First-principles data

When the reaction Si-O + H2 → Si-H + H-O of one molecule with one Si-O bond in SiO$_{2}$ (amorphous) (scission of a representative 1.63 Å bond, with 4 O around the attacked silicon and 2 Si subtending 142° at the leaving oxygen) is calculated with PBE0-D3(BJ) on r2SCAN+rVV10 geometries (remark: a learned potential made the glass), the calculated E$_{g}$ (Γ point, unreacted cell without the molecule) is 8.30 eV, the calculated Γ–Γ gap of the periodic cell at the reactant-complex geometry is 8.36 eV, the calculated E$_{g}$ (Γ point, TS) is 7.01 eV and the calculated zone-center band gap of the reacted supercell is 7.97 eV. When Ru(C$_{5}$H$_{5}$)$_{2}$ as a crystalline solid (molecular solid, orthorhombic Pnma, 4 formula units per unit cell) is calculated with r2SCAN-D4//rev-vdW-DF2 (remark: the same calculation in rev-vdW-DF2 missed its lab check on differences between like compounds), the static sublimation energy without vibrational contributions is 84.0 kJ/mol, the enthalpy of sublimation at 298 K is 77.8 kJ/mol and the D4 London dispersion contribution to the sublimation energy (no vibrations) is 48.9 kJ/mol. We ran ωB97M-V//ωB97X-D3(BJ) on the gas-phase ion-pair formation e⁻ + GaH2Et → GaH2⁻ + C2H5⁺ + e⁻ (remark: not checked against measurements) and found that its thermochemical threshold at 0 K is 9.81 eV. We ran r2SCAN+rVV10 on a Cl atom (bonded to Al; accepting an H bond from O; one of 2 alike) of intact adsorbed AlCl3 on amorphous InGaZnO4 with 6.9 OH per nm² (coverage 0.86 per nm²) (remark: one small patch, and a learned potential made the glass; the surface is metastable, as it has a lower form; a bond of the surface opens) and found that its bond length d(Cl-Al) is 2.14 Å, its H···A contact length of the accepted hydrogen bond (D = O) is 2.36 Å and its Δz above the uppermost heavy atom of the adsorbate-free surface is 2.2 Å. We ran r2SCAN meta-GGA on a Ge atom occupying a Zr lattice site adjacent to a N atom occupying an O lattice site (GeZr–NO) in monoclinic ZrO$_{2}$ (P2$_{1}$/c) (charge -1, on the O site with 4 Zr at 2.15 to 2.27 Å, atom: Ge with 3 O at 1.81 to 1.91 Å and 1 N at 1.87 Å, part of the defect) and found that its ground-state Bader charge of Ge is 2.29 e. When wurtzite AlN with Y on 25% of the cation sites (stress-free, one quasi-random Al36Y12N48 cell, uniform polarization reversal through the layered hexagonal structure) is calculated with DFT-LDA, the spontaneous polarisation along c, taken as half the switched charge is 112.5 μC cm⁻². We ran HISS on O_i in a-Ga$_{2}$O$_{3}$ (where at net charge 0 the defect is a peroxide dumbbell, its two O ends bound to Ga at 2.07/2.08 Å and 1.92/1.96 Å respectively) (remark: a learned potential made the glass; not checked against measurements, and a related check on crystals missed; a single hole may be bound too weakly; one site in one model) and found that its effective electron–electron correlation energy U is -0.60 eV. We ran r2SCAN + one-dimensional multiphonon theory with HSE06 coupling on C in an interstitial position ($\mathrm{C_{i}}$) in α-Al$_{2}$O$_{3}$ (total spin moment of 1 μB in the -1 charge state and 0 μB in the -2 charge state) (remark: depends on where the coupling is taken; such values missed their lab check badly, and real capture can be far faster) and found that its σ$_{n}$(T = 300 K) for direct multiphonon capture of an electron at a defect of charge -1 is 6.7e-18 cm². When an O vacancy near the interface of the (001) face of monoclinic HfO$_{2}$ on amorphous SiO$_{2}$ (depth 2.6 Å into m-HfO$_{2}$ measured from interface 2, 4 Hf neighbours) is calculated with HSE06 hybrid DFT (remark: one site in one model; this method missed its lab check), the (+2/+1) charge transition level above the VBM of monoclinic HfO$_{2}$ is 3.84 eV, the (+2/+1) charge transition level below the CBM of monoclinic HfO$_{2}$ is 1.85 eV, the (+2/+1) charge transition level above the VBM of amorphous SiO$_{2}$ is 4.44 eV, the trap depth below the conduction band of amorphous SiO$_{2}$, +2/+1 transition is 3.03 eV, the (+1/0) charge transition level above the VBM of monoclinic HfO$_{2}$ is 4.03 eV and the (+1/0) charge transition level below the CBM of monoclinic HfO$_{2}$ is 1.66 eV. When the gas-phase dissociative electron attachment e⁻ + ZnMe(CH2Ph) → Zn(CH2Ph) + CH3⁻ is calculated with PBE0-D3(BJ)//ωB97X-D3(BJ) (remark: not checked against measurements), the thermochemical threshold at 0 K is 3.01 eV. When orthorhombic ScNiGa$_{2}$ (Cmcm) (r2SCAN-relaxed structure, a < c < b) is calculated with LAK + Boltzmann transport with a constant mean free path (remark: the same calculation in r2SCAN missed its lab check), the effective carrier density derived from the magnitude of the averaged Hall coefficient at 295 K is 1.85 ×10²² cm⁻³ and the Hall-effect mobility at 295 K per nm of carrier mean free path is 2.17 cm²/Vs. We ran r2SCAN+rVV10 on In/Ta co-substituted Hf$_{0.5}$Zr$_{0.5}$O$_{2}$ (monoclinic, P21/c) with cation fractions of 6.25% and 6.25%, respectively (zero external stress, random alloy modelled by one Hf$_{14}$Zr$_{14}$In$_{2}$Ta$_{2}$O$_{64}$ SQS) and found that its mass density is 8.097 g cm⁻³ and its effective polar phonon frequency is 343 1/cm. When the reaction AsH3(g) → AsH2* + H* (dissociative adsorption) at the two atoms of one dimer (bare Si and bare Si) on (2×1) structure of the clean Si$_{0.75}$Ge$_{0.25}$(001) surface (in-plane supercell area 2.41 nm²) is calculated with r2SCAN+rVV10 (remark: one random arrangement of the alloy), the R(As-Si) in the transition-state geometry, new bond is 2.41 Å, the R(H-Si) in the transition-state geometry, new bond is 2.15 Å, the TS bond length of the As–H bond that is cleaved is 1.63 Å and the lower bound on the imaginary mode frequency at the first-order saddle point is 838 1/cm. When the reaction O(surface) + F2(g) → 2 F(surface) + 1/2 O2(g) on clean (101) surface of anatase TiO$_{2}$ with 3.4 O nm⁻² exchanged for F at a ratio of 2 F per O (1.16 nm² slab cell) is calculated with r2SCAN+rVV10 (remark: not checked against measurements), the cumulative average reaction energy up to this coverage, starting from zero is -4.68 eV. We ran r2SCAN meta-GGA on a Rh atom occupying a Hf lattice site (RhHf) in monoclinic HfO$_{2}$ (P2$_{1}$/c) (total spin moment of 3 μB in the +2 charge state and 2 μB in the +1 charge state) (remark: the same atoms are lower as another defect; the spin is unsure; one charge would lose its carrier to a band; such energies were too low in their lab check) and found that its E$_{em}$^vert (e⁻ capture, initial q = +2) is 4.17 eV. When atomic N adsorbed on bare RuO2(110) (coverage 0.85 per nm², reacted: NO (with O from the surface, on Ru)) is calculated with RPBE (remark: the same calculation in r2SCAN+rVV10 missed its lab check; the slab's magnetism is unchecked; other products may be lower), the reactive chemisorption energy, gas-phase reference (negative = exothermic) is -4.35 eV.